DD-r²SCAN gives the (V_{C}–Ge_{C}) defect complex in C (Fd-3m) (total magnetization (μB): 1 for q = +1, 2 for q = 0) (remark: such values missed their lab check) an E_rel (q = +1, from the q = 0 geometry) of 0.06 eV, a Huang–Rhys factor for lattice relaxation after the charge-state change 0 → +1, evaluated in charge state +1 of 0.55, an effective phonon energy at charge +1, +1/0 configuration coordinate of 116 meV, an E_rel (q = 0, from the q = +1 geometry) of 0.07 eV, a Huang–Rhys factor for lattice relaxation after the charge-state change +1 → 0, evaluated in charge state 0 of 0.55 and an effective phonon energy at charge 0, +1/0 configuration coordinate of 119 meV.
r²SCAN + defect scattering theory gives V_{Si} in CoSi2 (Fm-3m) (remark: not checked against measurements) a Δρ0/c in the dilute limit of 19.4 μΩ cm per at.%.
transition-state theory with Eckart tunneling on CCSD(T)//ωB97X-D3(BJ) predicts that the gas-phase silylation HfCl4 + SiH2Cl2 → Hf(SiHCl2)Cl3 + HCl (remark: not checked against measurements; its basis overbinds saddles with such heavy atoms, so the barrier is probably too low) has a decadic logarithm of the reaction rate constant in cm³ per molecule per second at 100 °C in the high-pressure limit of -42.3, a decadic logarithm of the reaction rate constant in cm³ per molecule per second at 200 °C in the high-pressure limit of -36.4, a decadic logarithm of the reaction rate constant in cm³ per molecule per second at 300 °C in the high-pressure limit of -32.5 and a decadic logarithm of the reaction rate constant in cm³ per molecule per second at 400 °C in the high-pressure limit of -29.7.
DD-r²SCAN gives the (H_{i}–V_{N}) defect complex in beta-Si3N4 (P63/m) (ground-state configuration in each charge state) (remark: not checked against measurements) an algebraically smallest eigenvalue of Pij, the elastic dipole tensor, in the +2 charge state with EF at the valence-band edge (positive if the crystal expands) of -0.9 eV, an intermediate principal value of the force dipole tensor (elastic dipole, positive for dilation of the crystal) in the +2 charge state, EF at the valence band top of 5.7 eV and a largest eigenvalue of the defect force-dipole tensor at charge +2, with the Fermi level at the valence band edge (positive when the defect expands the lattice) of 9.6 eV.
B3LYP-D4/C-PCM gives the first intermediate in the aqueous cleavage of the Si-N bond of Si(CH3)(NH2)2-NHSiH3 (a cluster model of SiCN) by F⁻ (3 further explicit waters, etchant at 1 mol/L, associative path; at this point: adduct) a Si-N bond distance (bond to the leaving group) of 1.759 Å, an interatomic distance between Si and F in the new bond of 1.931 Å and an angle of the new bond relative to the bond to the leaving group of 83 deg.
r²SCAN on r²SCAN+rVV10 geometries gives an N atom (in C2H6N; bonded to 2 C, and to 2 Ru of the surface) of the adsorbed product of the step SiMe3(NMe2) → SiMe3* + NMe2* on pristine Ru(0001) (θ = 0.99 nm⁻²) (remark: the product may have lower forms) a ground-state Bader charge of N of -1.08 e, a final-state Bader charge of N, including the core-hole charge of -1.13 e and an adsorbate Bader electron gain in the core-hole state (overstates charge transfer) of 0.71.
r2SCAN meta-GGA predicts that interstitial C in Ti2N (P42/mnm) (most stable site, C takes a site of N and pushes that atom out, C next to 6 Ti, host N displaced off the lattice sites, C taken from diamond) (remark: not checked against measurements; the lowest interstitial has a host atom off its site, which may take a high barrier to reach; in the undisturbed crystal it would dissolve less, bind to vacancies much more strongly and perhaps move faster) has a solution energy E_sol excluding zero-point energy of -0.58 eV.
r²SCAN-D4/SMD//B3LYP-D4 predicts that the aqueous cleavage of the Si-N bond of Si(NH2)2F-NHSiH3 (a cluster model of silicon nitride) by water (3 further explicit waters, in pure water, associative path) (remark: this method missed its lab check; in ωB97M-V/SMD it lies below a neighboring minimum, so is no barrier from that side) has a ΔG(TS4) vs. separated reactants (H transfer, 25 °C) of 4.6 kJ mol⁻¹.
r²SCAN on r²SCAN+rVV10 geometries predicts that a slab model of the tetragonal Hf0.5Zr0.5O2 (001) surface (P42/nmc, free-standing, 6 cation layers) (indexed with a = 3.6 Å, b = 3.6 Å, c = 5.2 Å, alternating Hf/Zr layers, coverage of 4 H2O per 26 Å² surface cell on each side) (remark: the same calculation in r2SCAN+rVV10 missed its lab check; the film left that phase as it relaxed, and what it became depends on the search) has an adsorption energy per H2O relative to the bare film (negative if favorable) of -1.032 eV.
RPBE predicts that TiN (Fm-3m) (tensile loading in the [211] direction, uniaxial stress state) (remark: not checked against measurements) has an engineering tensile strain at peak stress of 15 %.
r2SCAN meta-GGA predicts that the (111) surface of NaCl (Fm-3m) (16.2 Å slab, with a stepped cut in a cell of 7.92 × 7.92 Å at 60°, on one of the slab's two faces, for the Na atom 1.66 Å below the outermost atom) (remark: may depend on the slab's thickness) has a Bader effective charge Q of 0.88 e and a minimum Na-Cl distance of 2.642 Å.
ωB97M-V//ωB97X-D3(BJ) gives the gas-phase dissociative electron attachment e⁻ + ZrCpH → ZrH⁻ + Cp (remark: not checked against measurements) a 0 K thermochemical threshold energy of 3.98 eV.
ωB97M-V/C-PCM//B3LYP-D4 gives water-induced Ge–H bond scission in the Ge(GeH3)(OH)2–H cluster model of Ge in aqueous media (in neat water with 3 additional explicit waters, associative route) (remark: this method missed its lab check) a Gibbs free energy of the reactant complex relative to the separated reactants at 25 °C of 8.6 kJ mol⁻¹, a Gibbs free energy of the intermediate (adduct) relative to the separated reactants at 25 °C of 100.7 kJ mol⁻¹, a free energy of the second transition state (Ge–H bond breaking and hydrogen transfer) with respect to the isolated reactants at 25 °C of 144.2 kJ mol⁻¹ and a ΔG of the product complex vs. separated reactants (25 °C) of -9.2 kJ mol⁻¹.
transition-state theory on HSE06-D3(BJ)//r²SCAN+rVV10 gives PCl3 adsorbed on unpassivated, adsorbate-free p(2x2) Ge(100) with asymmetric surface dimers (1.28 nm² periodic slab model) (remark: not checked against measurements) an Arrhenius E_des for intact molecular desorption at 250 °C of 0.98 eV, a log10 of the first-order rate constant for molecular desorption in s⁻¹ at 150 °C of 5.0, a log10 of the first-order rate constant for molecular desorption in s⁻¹ at 250 °C of 7.2, a log10 of the first-order rate constant for molecular desorption in s⁻¹ at 350 °C of 8.7 and a log10 of the first-order rate constant for molecular desorption in s⁻¹ at 450 °C of 9.8.
transition-state theory on optB88-vdW//r²SCAN+rVV10 gives the reaction Mo(CO)6 → Mo(CO)5* + CO* at a full inhibitor layer of methanesulfonic acid (bound by MeSO3H → CH3SO3* + ½ H2; 5.9 per nm²) on bare Mo(110) surface (in-plane cell area 1.54 nm², pressure of the gas 10 Pa) (remark: not checked against measurements; from a constrained structure, not a true saddle; the inhibitors move aside, over an unknown barrier; with estimated vibrations) a decadic logarithm of the rate coefficient in s⁻¹ for reaction out of the adsorbed state at 250 °C of -51.2.
r2SCAN meta-GGA gives an O atom (bonded to 2 In and 2 Zn; 2.70 Å from the defect) at interstitial H (charge -1; as H on metal; nearest metals Zn at 1.8 Å, In at 1.9 Å, Zn at 2.4 Å, In at 3.3 Å and Zn at 3.4 Å) in amorphous InGaZnO_x (In/Ga/Zn molar ratio 2/1/2) (remark: not checked against measurements; a learned potential made the glass; usually not the lowest form at this charge; without the cell's charged background, about 0.2 eV higher per unit of positive charge; with the core hole its sign may differ) an O 1s binding energy shift in the initial-state approximation, relative to the O mean in the pristine film of 0.30 eV and an initial-state contribution to the O 1s binding energy shift, referenced to the same atom with no defect present of -0.29 eV.
HSE06 on r²SCAN geometries gives a Ga atom (bonded to 4 O at 1.79 to 1.89 Å) in amorphous gallium zinc oxide with an atomic Ga:Zn ratio of 2:1 (defect-free, melt-quenched sample 2) (remark: such values missed their lab check; a learned potential made the glass) a nuclear quadrupole coupling constant C_Q of ⁷¹Ga of 16.9 MHz.
r2SCAN meta-GGA gives Cl hopping between interstitial positions in NiAl (Pm-3m) (Cl surrounded by 2 Ni and 3 Al at the rate-determining saddle point for three-dimensional diffusion) a QTAIM atomic charge q(Cl) of -1.19 e and a chlorine atomic volume V from Bader partitioning of 15.4 Å^3.
r2SCAN meta-GGA gives an Cu atom dissolved interstitially in amorphous AlN (Fermi energy at midgap) (remark: not checked against measurements; a learned potential made the glass) an energetically favoured charge state of 1 e.
r²SCAN+rVV10 gives tetragonal (P42/nmc) ZrO2 with Al on 3.12% of the cation sites, Sc on 3.12% of the cation sites and compensating vacancies on 1.56% of the O sites (stress-free, one quasi-random Zr30AlScO63 cell) (remark: not checked against measurements) a theoretical energy band gap (counting any defect levels) of 4.47 eV.
RPBE + harmonic transition-state theory on rescaled r²SCAN geometries and vibrations predicts that B hopping between interstitial positions in TiAl (P4/mmm) (∥ [001], fastest axis) (remark: not checked against measurements; run without spin, though r2SCAN would give the crystal moments) has a log10 diffusivity (m²/s, T = 100 °C) of -33.0, a log10 diffusivity (m²/s, T = 400 °C) of -20.6, a log10 diffusivity (m²/s, T = 800 °C) of -14.8, an apparent activation energy of the diffusion coefficient at 400 °C of 2.06 eV and a base-10 logarithm of the Arrhenius prefactor for diffusion in m²/s at 400 °C of -5.1.
r²SCAN+rVV10 predicts that adsorbed N atom on the bare (111) surface of copper (θ = 1.14 nm⁻²) has a Bader net charge on the adsorbed molecule or its fragments of -0.97 e, a ΔΦ of 0.23 eV and an absolute net spin population of the adsorbate from Hirshfeld analysis of 0.00 μ_B.
optB88-vdW//r²SCAN+rVV10 gives the reaction BuPO3H2 → O2P(OH)Bu* + H* (by O-H scission; BuPO3H2 = butylphosphonic acid) on bare C54-TiSi2(001) (1.57 nm² cell) (remark: not checked against measurements; other bonds change too; the slab has a lower form) an adsorbed-product state energy with respect to the isolated reactants of -2.51 eV.
r²SCAN+rVV10 gives atomic O adsorbed on α-cristobalite SiO2(101) with 4.9 Si-CH3 per nm² (θ = 0.61 nm⁻²) (remark: at best metastable, as a reacted form is lower in r2SCAN+rVV10) a shortest adsorbate-surface O···O contact (non-bonded) of 2.69 Å.
rev-vdW-DF2 predicts that chain-C6 adsorbed on Al-terminated Al3Ta(110) (chain-C6: a chain of bare carbon atoms) has a ΔWF on adsorption, 1.4 nm² per adsorbate of 0.28 eV and a highest harmonic vibrational frequency of the adsorbate of 1616 cm⁻¹.
r²SCAN+rVV10 predicts that a gain peak (mostly the Si-H stretch of SiH bonded to three Si) in the infrared difference spectrum (after less before, reacting groups only, field normal to the surface, 20 cm-1 line width) of the step SiH4(g) → SiH3* + H* (at the two atoms of one dimer (bare Si and bare Si)) on silicon (001) (clean, 2x1 reconstruction) (slab model with a cell area of 2.4 nm²) (remark: not checked against measurements; this method's intensities are noisy on Si and Ge, and weak ones by twofold or more; the product may have lower forms) has an IR intensity increase ΔI per cell, as one line of the same peak height of 9.3 km/mol.
HSE06 hybrid DFT gives oxygen vacancy with incorporated nitrogen near the interface between amorphous Al2O3 and the amorphous InGa3Zn2O8 beneath it (in the amorphous Al2O3, 1.2 Å away from interface 1) (remark: one site in one model; not checked against measurements) a N binding energy at fixed charge state q = 0 (free-atom reference, positive = bound) of 5.11 eV.
PBEsol on HSE06 geometries predicts that the model's 20 Ga atoms bonded to four P in the In0.5Ga0.5P in a stack of epitaxial In0.5Ga0.5P constrained to the in-plane lattice of its GaAs(001) substrate (remark: atoms' shifts narrowly missed their lab check; one small model of the interface; the alloy is an ordered stand-in; includes this model's interface dipole) has an average initial-state Ga 2p core-level shift relative to the mean binding energy inside the GaAs of 0.03 eV, an initial-state Ga 2p XPS shift (minimum, referenced to the average peak position inside the GaAs) of 0.03 eV and a maximum Ga 2p BE shift in the initial-state approximation, referenced to the mean BE inside the GaAs of 0.05 eV.
r²SCAN+rVV10 predicts that a freestanding HfO2 membrane with (011) faces and 8 cation layers, derived from the polar oIII polymorph (Pca2_1) (polar axis: c, cell: 1x2 (74 Å²), adsorbates: OH⁻ (positive face) and H⁺ (negative face), pairs per cell: 3) (remark: not checked against measurements; it may have no barrier to the lower form; only metastable) has an effective CN in cation plane 1, counted from the surface toward which the polarization points of 5.4, an effective CN in cation plane 2, counted from the surface toward which the polarization points of 6.5, an effective CN in cation plane 3, counted from the surface toward which the polarization points of 6.7, an effective CN in cation plane 4, counted from the surface toward which the polarization points of 6.6, an effective CN in cation plane 5, counted from the surface toward which the polarization points of 6.7 and an effective CN in cation plane 6, counted from the surface toward which the polarization points of 6.6.
rev-vdW-DF2 gives one Ta atom replacing one Si atom 2.5 Å under the Si-terminated (112) face of MoSi2 in its tetragonal form a vertical position of Ta above the clean surface's outermost atoms of -2.38 Å, a displacement Δr of Ta from its nominal lattice site of 0.13 Å, a closest tantalum–silicon contact distance of 2.64 Å, a closest tantalum–molybdenum contact distance of 2.65 Å, an atoms-in-molecules (AIM) charge of tantalum of 0.87 e and a maximum atomic displacement d_max in the host of 0.67 Å.
r²SCAN on r²SCAN+rVV10 geometries gives a surface O atom (bonded to 2 Ga, and to In of the adsorbate; 0.4 Å below the adsorbate-free surface's top heavy atom) beside intact adsorbed InEt3 on bare amorphous InGaZnO4 (coverage 0.86 per nm²) (remark: one small patch, and a learned potential made the glass; at best metastable, as a reacted form is lower) a ground-state Bader charge of O of -1.25 e and a final-state Bader charge of O, including the core-hole charge of -0.77 e.
RPBE//rev-vdW-DF2 gives the reaction 10/3 Al3Ti(s) + TiCl4(g) → 13/3 TiAl2(s) + 2/3 [AlCl3]2(g) (remark: this method missed its lab check, putting depositions too far uphill) an electronic energy of reaction of -0.10 eV, a ΔG_rxn (200 °C, each gas at 1 bar) of 0.18 eV, a ΔG_rxn (300 °C, each gas at 1 bar) of 0.24 eV and a ΔG_rxn (400 °C, each gas at 1 bar) of 0.29 eV.